Computed values

Q: What does DFT (PBEsol) give for the (110) surface of SnMoO4 in I41md (4.7 Å film) (remark: not the ground state)?
A: The net magnetic moment μ is 0.0 Bohr magnetons per atom.

Task: estimate the r2SCAN meta-GGA result for the (110) surface of FeCo2Ni2 in I4mm (7.0 Å film).
Answer: net magnetic moment μ 1.6 Bohr magnetons per atom

Task: estimate the HSEsol result for an isolated sheet of MnAsS4 in C2/m (1 layer).
Answer: net magnetic moment μ 0.4 Bohr magnetons per atom

Task: estimate the r2SCAN meta-GGA result for WNi4 in C2/m.
Answer: net magnetic moment μ 0.5 Bohr magnetons per atom

Task: estimate the DFT-LDA result for FeCuO in P4/nmm (remark: not the ground state).
Answer: net magnetic moment μ 1.1 Bohr magnetons per atom

Q: What does DFT-LDA give for the (10-10) VAu3 surface in P63/mmc (9.9 Å film) (remark: not the ground state)?
A: The net magnetic moment μ is 0.6 Bohr magnetons per atom.

Task: estimate the DFT (PBEsol) result for the (11-20) FeCo3Ni3 surface in R3m (6.1 Å film).
Answer: net magnetic moment μ 1.4 Bohr magnetons per atom

Q: What does r2SCAN meta-GGA give for the (100) Fe5Pd7 surface in C2/m (19.8 Å film)?
A: The net magnetic moment μ is 1.5 Bohr magnetons per atom.